DFT results

We ran LDA on CdZnV2O7 (C2) (+0.75% biaxial strain in the (001) plane) and found that its calculated energy gap is 2.27 eV.
We ran LDA on InGa5As5Sb (P3m1) (+2.4% biaxial strain in the (0001) plane) and found that its calculated energy gap is 0.00 eV.
We ran PBE on Sn2Si3Ge4C (P3m1) (at 4 GPa) and found that its calculated energy gap is 0.00 eV.
When NaAg2PS4 (I-42m) (-1.2% uniaxial strain along [001]) is calculated with PBE, the calculated energy gap is 1.69 eV.
We ran r2SCAN on ordered Hf0.25Ti0.75O2 (Cmmm) and found that its calculated energy gap is 1.66 eV.
We ran HSE06@PBE on HfSiO4 (Cmmm) and found that its calculated energy gap is 3.74 eV. In the lab, HfSiO4 (amorphous) shows a band gap of 6.0 eV.
We ran revTPSS on CoPtNiSi6 (P3m1) and found that its calculated energy gap is 0.00 eV.
When Ag (Fm-3m) is calculated with vdW-DF, the calculated energy gap is 0.00 eV. In experiments on Ag (Fm-3m), the band gap is 0 eV (a metal, no gap).
When CdGa9 (Amm2) (at 2.5 GPa) is calculated with PBEsol, the calculated energy gap is 0.00 eV.
When Zr4V4W3Re (C2/m) (+2% uniaxial strain along [100], other dimensions held) is calculated with PBE, the calculated energy gap is 0.00 eV.
When KBSi2O6 (P212121) is calculated with PBE, the calculated energy gap is 5.60 eV.
We ran PBEsol on ordered Hf0.5Zr0.5O2 (R-3m) (at 4.5 GPa) and found that its calculated energy gap is 3.48 eV.
We ran LDA on Mg2SiO4 (P-3m1) (+1.5% biaxial strain in the (10-10) plane) and found that its calculated energy gap is 4.34 eV. In the lab, unstrained Mg2SiO4 (forsterite, Pnma) shows an optical gap of 7.5 eV (single crystal, onset of absorption, possibly excitonic, band gap may be higher, optical transmission).
When VTaNb2N4 (P-6m2) (P-6m2 order with 18% unlike pairs) is calculated with PBEsol, the calculated energy gap is 0.00 eV.
We ran PBE on wurtzite HgTe (+1.5% biaxial strain in the (11-20) plane) and found that its calculated energy gap is 0.00 eV. As measured, unstrained HgTe (zincblende, F-43m) has a band gap of 0.0 eV (298 K, zero-gap, direct).
When TaNbO5 (Cm) is calculated with HSE06@PBE, the calculated energy gap is 4.68 eV.
When ordered Ge1.5Si1.5N4 (P-6) (+1.5% biaxial strain in the (0001) plane, other dimensions held) is calculated with HSE06@PBE, the calculated energy gap is 4.09 eV.
When InAl2As2Sb (P3m1) (on the lattice of GaAl2As2Sb) is calculated with PBEsol, the calculated energy gap is 0.58 eV.
When HfRuMoN3 (I4mm) is calculated with revTPSS, the calculated energy gap is 0.00 eV.
When InGa3Te2Se2 (P3m1) is calculated with HSE06@PBE, the calculated energy gap is 0.86 eV.
When ScBSb2 (Pmma) (on the lattice of AlBSb2) is calculated with HSE06, the calculated energy gap is 0.00 eV.
When ordered W0.5Mo0.5O3 (Amm2) (+2% biaxial strain in the (001) plane) is calculated with HSE06@PBE, the calculated energy gap is 2.77 eV.
We ran LDA on AuI (P4_2/ncm) (+4.5% biaxial strain in the (001) plane) and found that its calculated energy gap is 1.31 eV.
We ran LAK on Cd2In3GaO8 (R-3m) and found that its calculated energy gap is 1.82 eV.